At the HSE12s level, SrLaCuIn (F-43m) shows a mean density of states in a window of roughly ±0.2 eV centred on EF of 0.667 states/eV per atom and a mean Fermi speed of 4.251 10⁵ m/s.